[DFT-PBEsol] HfNI, sheet, -1% biaxial strain in its plane: strain-induced change in total energy = 3.469 meV per atom, avg. in-plane σ2D (tension > 0) = -2.697 N/m
[SCAN] AlN2Sc [I4_1/amd] (remark: doubtful: it includes the strain energy of another functional's geometry): ΔE (vs. R-3m phase) = 43.87 meV per atom